Computed values

At the rev-vdW-DF2 level, solid Mn2(C4H14NSi2)4 (C4H14NSi2 has SMILES C[SiH](C)[N-][SiH](C)C) (crystal of discrete molecules packed in P-1, 1 f.u. in the primitive cell) (remark: the crystal's bond lengths may be wrong, to judge by measurements) shows a density of 1.227 g/cc. At the r2SCAN+rVV10 level, O-deficient, Fe-doped monoclinic HfO<sub>2</sub> (P21/c), 12.5% of cation sites holding Fe and 3.12% of O sites empty for charge neutrality (fully relaxed, single Hf<sub>28</sub>Fe<sub>4</sub>O<sub>62</sub> SQS) shows a density of 9.475 g/cc and an effective polar phonon frequency of 340 cm^-1. According to r2SCAN+rVV10, polar orthorhombic (Pca21) HfO2 with Al on 3.12% of the cation sites and Nb on 3.12% of the cation sites (stress-free, one quasi-random Hf30AlNbO64 cell) has a density of 10.248 g/cc and an effective polar phonon frequency of 307 cm^-1. At the r2SCAN+rVV10 level, polar orthorhombic (Pca21) HfO2 with B on 12.5% of the cation sites and compensating vacancies on 3.12% of the O sites (stress-free, one quasi-random Hf28B4O62 cell) shows a density of 9.484 g/cc and an effective polar phonon frequency of 312 cm^-1. According to rev-vdW-DF2, ZrF<sub>4</sub> (solid) (framework structure, space group P42/m, 8 formula units per primitive cell) has a density of 4.531 g/cc, a lattice constant a of 7.948 Å, a lattice constant c of 7.761 Å and a lowest zone-centre optical phonon wavenumber of 73 cm^-1. At the r2SCAN+rVV10 level, (Y, V) co-doped monoclinic ZrO<sub>2</sub> (P21/c) with 9.38% Y and 9.38% V on the cation sites (fully relaxed, single Zr<sub>26</sub>Y<sub>3</sub>V<sub>3</sub>O<sub>64</sub> SQS) shows a density of 5.606 g/cc and an effective polar phonon frequency of 324 cm^-1. According to r2SCAN+rVV10, ferroelectric orthorhombic (Pca2_1) ZrO<sub>2</sub> with 3.12% uncompensated oxygen vacancies (per O site) (no applied stress or strain, modeled with a Zr<sub>32</sub>O<sub>62</sub> cell) has a density of 6.010 g/cc and an effective polar phonon frequency of 312 cm^-1. According to r2SCAN+rVV10, wurtzite-type GaN with zinc substituted on 16.7% and silicon on 16.7% of the cation sites ((0001) epitaxial film, +2% biaxial strain, alloy modeled by one Ga<sub>32</sub>Zn<sub>8</sub>Si<sub>8</sub>N<sub>48</sub> SQS) has a density of 5.574 g/cc, an effective frequency of polar phonons polarised perpendicular to c of 514 cm^-1 and an effective polar phonon frequency along c of 518 cm^-1. At the DFT-PBEsol level, a random distribution of Al on the Ta sublattice of hexagonal tantalum(III) nitride (TaN) (P-6m2) (c = 11.8/100 per lattice site, or 24% relative to Ta sites only) shows a density of 12.7 g/cc and a relative volume difference from the pristine crystal with the same number of sites (uncertain by 0.5 percentage points or more) of -2.1 %. At the r2SCAN+rVV10 level, organosilicate glass (SiCOH) with one methyl group to each Si (modelled as Si22C22O33H66) (over 5 cells of 143 atoms) (remark: the glass is a bond-switching model) shows a density of 1.49 g/cm³. At the DFT-PBEsol level, amorphous-phase Al<sub>2</sub>Ti (quenched from the melt) (remark: a learned potential made the glass) shows a density of 3.45 g/cc and a volume change from the Cmmm crystal with as many atoms (uncertain by 0.5 points or more) of 5 %. At the r2SCAN+rVV10 level, the polar Pca2₁ phase of Hf<sub>0.5</sub>Zr<sub>0.5</sub>O<sub>2</sub> with 12.5 cat.% Ce ((111) epitaxial film, -2% biaxial strain, alloy modeled by one Hf<sub>14</sub>Zr<sub>14</sub>Ce<sub>4</sub>O<sub>64</sub> SQS) shows a density of 8.231 g/cc and an effective polar phonon frequency of 300 cm^-1. At the DFT-PBEsol level, a random distribution of O on the N sublattice of cubic hafnium(III) nitride (HfN) (Fm-3m) (c = 5.8/100 per lattice site, or 12% relative to N sites only) shows a density of 14.1 g/cc and a relative volume difference from the pristine crystal with the same number of sites (uncertain by 0.5 percentage points or more) of 0.1 %. At the r2SCAN+rVV10 level, t-phase HfO<sub>2</sub> (space group P42/nmc) with 3.12 cation% Lu and 3.12 cation% Ta (fully relaxed, single Hf<sub>30</sub>LuTaO<sub>64</sub> SQS) shows a density of 10.571 g/cc. According to r2SCAN+rVV10, polar Pca2₁ ZrO<sub>2</sub> with cation-site fractions of 6.25% Y and 6.25% Nb ((001) epitaxial film, 0% biaxial strain, alloy modeled by one Zr<sub>28</sub>Y<sub>2</sub>Nb<sub>2</sub>O<sub>64</sub> SQS) has a density of 6.009 g/cc and an effective polar phonon frequency of 299 cm^-1. At the r2SCAN+rVV10 level, polar orthorhombic (Pca21) HfO<sub>2</sub> with Ba on 3.12% of the cation sites and compensating vacancies on 1.56% of the O sites ((111) epitaxial film, +2% biaxial strain, alloy modeled by one Hf<sub>31</sub>BaO<sub>63</sub> SQS) shows a density of 10.135 g/cc and an effective polar phonon frequency of 282 cm^-1. At the DFT-PBEsol level, nitrogen atoms inserted at random interstitial positions in tetragonal copper dialuminide (CuAl<sub>2</sub>) (I4/mcm) (concentration of 11.9 per 100 host sites) (remark: a cell changed shape, which a film might not allow) shows a density of 4.46 g/cc and a relative volume difference from the pristine crystal with the same number of sites (uncertain by 0.5 percentage points or more) of 5.2 %. According to r2SCAN+rVV10, (Lu, Ta) co-doped monoclinic ZrO<sub>2</sub> (P21/c) with 12.5% Lu and 12.5% Ta on the cation sites (fully relaxed, single Zr<sub>24</sub>Lu<sub>4</sub>Ta<sub>4</sub>O<sub>64</sub> SQS) has a density of 6.899 g/cc and an effective polar phonon frequency of 341 cm^-1. At the rev-vdW-DF2 level, solid Rh(C15H23Si2)(cod) (C15H23Si2 has SMILES C[Si](C)(C)c1cc([Si](C)(C)C)[c-]2ccccc12) (molecular crystal, space group P21/c, Z = 4 in the primitive cell, hypothetical structure based on the Co analogue) shows a density of 1.409 g/cc and a lattice parameter along the unique axis of 13.469 Å. At the r2SCAN+rVV10 level, aluminum-doped tetragonal HfO<sub>2</sub> (space group P42/nmc) with Al on 6.25% of its cation sites and compensating vacancies on 1.56% of its O sites (in-plane cell vectors of the polar phase's (001) plane scaled by -1% biaxial strain, own orientation of lowest energy, one special quasi-random Hf<sub>30</sub>Al<sub>2</sub>O<sub>63</sub> cell) (remark: the tetragonal cell is distorted, and is tetragonal only on average) shows a density of 10.243 g/cc and an effective polar phonon frequency of 264 cm^-1. At the DFT-PBEsol level, randomly placed Si atoms on Ta sites in TaSi2 (P6222) (12.2 per 100 lattice sites, or 37% of the Ta sites) (remark: the lattice partly rebuilt itself on relaxing) shows a density of 6.81 g/cc and a relative volume difference from the pristine crystal with the same number of sites (uncertain by 0.5 percentage points or more) of 2.9 %. At the DFT-PBEsol level, amorphous Mo5Si3 (melt-quenched) (remark: a learned potential made the glass) shows a density of 8.05 g/cc and a volume change from the I4/mcm crystal with as many atoms (uncertain by 0.5 points or more) of 3.8 %. At the r2SCAN+rVV10 level, the polar Pca2₁ phase of ZrO<sub>2</sub> with 6.25 cat.% Ge ((111) epitaxial film, +2% biaxial strain, alloy modeled by one Zr<sub>30</sub>Ge<sub>2</sub>O<sub>64</sub> SQS) (remark: the polar phase is strongly distorted) shows a density of 5.881 g/cc and an effective polar phonon frequency of 266 cm^-1. At the r2SCAN+rVV10 level, polar orthorhombic (Pca21) Hf<sub>0.5</sub>Zr<sub>0.5</sub>O<sub>2</sub> with Ba on 3.12% of the cation sites and compensating vacancies on 1.56% of the O sites ((111) epitaxial film, +2% biaxial strain, alloy modeled by one Zr<sub>16</sub>Hf<sub>15</sub>BaO<sub>63</sub> SQS) shows a density of 7.922 g/cc and an effective polar phonon frequency of 281 cm^-1.